RPBE ΔSCF on r²SCAN+rVV10 geometries predicts that a Si atom (bonded to 2 H and 2 N) of intact adsorbed SiH2(NHtBu)2 on bare Ru(0001) (coverage 0.63 per nm²) (remark: its lab check passed, but had no case like this; at best metastable, as a reacted form is lower) has a Si 2p3/2 BE (vs. EF, one-point calibration to experiment) of 100.93 eV.
HSE06 ΔSCF on r²SCAN+rVV10 geometries gives a Si atom (in F3Si; bonded to 3 F, and to O of the surface) of reacted SiF4 (split into F3Si (on O and Ti) and F (on Ti)) on pristine anatase TiO₂(101) (adsorbed at a surface density of 0.86 × 10¹⁴ per cm²) (remark: its lab check passed, but had no case like this; other products may be lower) a Si 2p3/2 core ionization energy (relative to the vacuum level of the surface with no adsorbate, calibrated using one experimental peak) of 109.60 eV.
PBEsol ΔSCF on r²SCAN+rVV10 geometries gives a surface Si atom (bonded to 3 N, and to N of the adsorbate; 0.2 Å below the adsorbate-free surface's top heavy atom; one of 2 alike) beside intact adsorbed Ta(NtBu)(NEt2)3 on bare β-Si3N4(0001) (coverage 0.67 per nm²) (remark: its lab check passed, but had no case like this; the surface is metastable, as it has a lower form) a Si 2p3/2 core ionization energy (relative to the vacuum level of the surface with no adsorbate, calibrated using one experimental peak) of 106.65 eV and a ΔBE(Si 2p3/2) vs. the substrate peak of -0.08 eV.
r²SCAN ΔSCF on r²SCAN+rVV10 geometries predicts that a surface Si atom (bonded to H, O and 2 C, and to B of the adsorbate; 1.5 Å below the adsorbate-free surface's top heavy atom) beside reacted BH3 (turned into CH6B (with CH3 from the slab, on Si)) on (101) face of alpha-cristobalite SiO₂ with 2.4 O-bound trimethylsilyl groups and 2.4 OH groups per square nanometre (adsorbed at a surface density of 0.61 × 10¹⁴ per cm²) (remark: its lab check passed, but had no case like this; one of several forms of this termination; other products may be lower) has a Si 2p3/2 core ionization energy (relative to the vacuum level of the surface with no adsorbate, calibrated using one experimental peak) of 106.84 eV, a ΔBE(Si 2p3/2) vs. the substrate peak of -1.01 eV, an initial-state contribution to the Si 2p3/2 core-level shift relative to the substrate peak of -0.55 eV and a final-state contribution to the Si 2p3/2 core-level shift relative to the substrate peak of -0.46 eV.
HSE06 ΔSCF on r²SCAN+rVV10 geometries gives a surface Si atom (bonded to 3 Si, and to N of the adsorbate; 0.4 Å below the adsorbate-free surface's top heavy atom) beside reacted SiH2(NHtBu)2 (split into C8H21N2Si (on Si) and H (on Si)) on pristine p(2×2)-reconstructed Si(100) with buckled dimers (adsorbed at a surface density of 0.42 × 10¹⁴ per cm²) (remark: its lab check passed, but had no case like this; other products may be lower) a Si 2p3/2 core ionization energy (relative to the vacuum level of the surface with no adsorbate, calibrated using one experimental peak) of 105.06 eV and a ΔBE(Si 2p3/2) vs. the substrate peak of 0.77 eV.
r²SCAN ΔSCF on r²SCAN+rVV10 geometries predicts that a Si atom (in Cl5Si2; bonded to 3 Cl and Si) of the adsorbed product of the step Si-H* + Si2Cl6 → Si-Si(SiCl3)Cl2* + HCl (SiCl3 = trichlorosilyl) on (2×1)-reconstructed Si₀.₅Ge₀.₅(100) with each dimer atom capped by a single H (adsorbed at a surface density of 0.82 × 10¹⁴ per cm²) (remark: its lab check passed, but had no case like this; one random arrangement of the alloy; the product may have lower forms) has a Si 2p3/2 core ionization energy (relative to the vacuum level of the surface with no adsorbate, calibrated using one experimental peak) of 107.42 eV, a ΔBE(Si 2p3/2) vs. the substrate peak of 3.47 eV, an initial-state contribution to the Si 2p3/2 core-level shift relative to the substrate peak of 2.16 eV and a final-state contribution to the Si 2p3/2 core-level shift relative to the substrate peak of 1.31 eV.
PBEsol ΔSCF on r²SCAN+rVV10 geometries gives a Si atom (bonded to 2 H and 2 N, and to O of the surface) of intact adsorbed SiH2(NHtBu)2 on clean (1̄11)-oriented monoclinic HfO₂ surface (adsorbed at a surface density of 0.76 × 10¹⁴ per cm²) (remark: its lab check passed, but had no case like this; at best metastable, as a reacted form is lower) a Si 2p3/2 core ionization energy (relative to the vacuum level of the surface with no adsorbate, calibrated using one experimental peak) of 106.68 eV.
r²SCAN ΔSCF on r²SCAN+rVV10 geometries predicts that a surface Si atom (bonded to 4 Ti, and to Hf of the adsorbate; 0.1 Å above the adsorbate-free surface's top heavy atom) beside intact adsorbed HfCp(NMe2)3 on bare C54-TiSi2(001) (coverage 0.64 per nm²) (remark: its lab check passed, but had no case like this; the thin slab distorts; the surface is metastable, as it has a lower form; partly dissociated, with a bond stretched by over 18%; at best metastable, as a reacted form is lower) has a Si 2p3/2 BE (vs. EF, one-point calibration to experiment) of 99.07 eV, a ΔBE(Si 2p3/2) vs. the substrate peak of 0.09 eV, an initial-state contribution to the Si 2p3/2 core-level shift relative to the substrate peak of 0.23 eV and a final-state contribution to the Si 2p3/2 core-level shift relative to the substrate peak of -0.14 eV.
r²SCAN ΔSCF on r²SCAN+rVV10 geometries gives a Si atom (in SiH3; bonded to 3 H, and to N of the surface) of the adsorbed product of the step SiH3(NSi2H6) → SiH3* + NSi2H6* on clean TiN(100) slab (adsorbed at a surface density of 0.86 × 10¹⁴ per cm²) (remark: its lab check passed, but had no case like this; the program warned about the relaxation's electronic state; the product may have lower forms) a Si 2p3/2 BE (vs. EF, one-point calibration to experiment) of 101.79 eV.
r²SCAN ΔSCF on r²SCAN+rVV10 geometries gives a Si atom (in Cl5Si2; bonded to 3 Cl and Si) of the adsorbed product of the step O-H* + Si2Cl6 → O-Si(SiCl3)Cl2* + HCl (SiCl3 = trichlorosilyl) on amorphous Al2O3 with 7.2 OH per nm² (coverage 0.90 per nm²) (remark: its lab check passed, but had no case like this; one small patch, and a learned potential made the glass; the surface is metastable, as it has a lower form; the product may have lower forms) a Si 2p3/2 core ionization energy (relative to the vacuum level of the surface with no adsorbate, calibrated using one experimental peak) of 107.98 eV.